First-principles data

Ba6Mn2PdTe3O18 (Immm)
functional: r2SCAN+U
density: 6.75 g/cm³
E_compound − E_competing phases: 16 meV atom⁻¹